{"compound": "3C-SiC (F-43m) with Pb on 1.56% of the C sites (7.6×10²⁰ cm⁻³)", "system": "periodic array of neutral dopants, at the undoped r2SCAN lattice, no spin-orbit coupling", "method": "HSE06 on r²SCAN geometries", "remark": "not checked against measurements", "calculated mean energy of the second-lowest Pb p level in the gap (above the valence band edge) [eV]": 1.28, "calculated bottom of the second-lowest Pb p level in the gap (above the valence band edge) [eV]": 1.18, "calculated top of the second-lowest Pb p level in the gap (above the valence band edge) [eV]": 1.42, "filling of the second-lowest Pb p level in the gap [%]": 100, "share on Pb of the second-lowest Pb p level in the gap [%]": 31}